Simulation summary

K3V(O2)4 [I-42m] by r²SCAN -> mean Bader charge (K) 0.88 e, mean Bader charge (V) 2.25 e, mean Bader charge (O) -0.61 e
C10H6ClNO [P21/c] by r²SCAN+rVV10 -> electron mass (along b) 13 m_e, electron mass (at 19° from [10−1]) 19 m_e, electron mass (at 11° from [101]) 48 m_e
triclinic C$_{12}$H$_{8}$F$_{12}$I$_{2}$N$_{2}$ [P-1, #2] by r²SCAN+rVV10 -> bulk over shear modulus 2.91, longitudinal sound speed 2.68 km/s, transverse sound speed 1.30 km/s, mean sound speed 1.46 km/s, Debye temperature 189 K, minimum lattice thermal conductivity 0.55 W/(m K)
monoclinic Tl$_{2}$PuI$_{4}$Br$_{2}$ [C2/m, #12] by r²SCAN+rVV10 shifted to the HSE06 gap -> refractive index at long wavelengths 2.29, electronic permittivity 5.24, refractive index at 589 nm 2.38, birefringence at long wavelengths 0.056, birefringence at 589 nm 0.284, onset of direct absorption at 1 per μm 1.70 eV
monoclinic Ag$_{2}$BiF$_{6}$ [C2/m, #12] by r²SCAN -> energy above hull 70 meV/atom, cohesive energy 3.28 eV/atom, density 5.99 g/cm³, formation energy with spin-orbit coupling -1.733 eV/atom
CsNaCoCl4 [P21/m] by HSE06 -> calculated least direct gap 4.71 eV
tetragonal La$_{5}$Ni$_{2}$Te [I4/mcm, #140] by r²SCAN -> reflectance (450 nm) 49 %, reflectance (550 nm) 52 %, reflectance (633 nm) 51 %, reflectance (650 nm) 51 %
tetragonal Ra$_{2}$MnZn$_{2}$As$_{2}$O$_{2}$ [I4/mmm, #139] by r²SCAN -> mean Bader charge (Ra) 1.47 e, mean Bader charge (Mn) 1.36 e, mean Bader charge (Zn) 0.50 e, mean Bader charge (As) -1.22 e, mean Bader charge (O) -1.43 e
orthorhombic ScCu$_{6}$Au$_{6}$ [Immm, #71] by r²SCAN -> states at the Fermi level per eV per atom of its element (Sc 3d) 0.82, states at the Fermi level per eV per atom of its element (Cu 3d) 0.12, states at the Fermi level per eV per atom of its element (Au 5d) 0.082
monoclinic LiPaVO$_{5}$ [C2/c, #15] by r²SCAN -> electrons per atom (filled shells, Pa 6d) 1.6, band centre from the valence band top (filled shells, Pa 6d) -5.92 eV, electrons per atom (filled shells, Pa 5f) 1.5, band centre from the valence band top (filled shells, Pa 5f) -4.64 eV, electrons per atom (filled shells, V 3d) 3.0, band centre from the valence band top (filled shells, V 3d) -4.75 eV
monoclinic Rb$_{2}$NaYCl$_{6}$ [P2$_{1}$/c, #14] by r²SCAN+rVV10 -> mean Bader charge (Rb) 0.88 e, mean Bader charge (Na) 0.88 e, mean Bader charge (Y) 2.18 e, mean Bader charge (Cl) -0.80 e
triclinic La$_{3}$Y$_{13}$O$_{24}$ [P1, #1] by r²SCAN -> distance to the next valence band 0.01 eV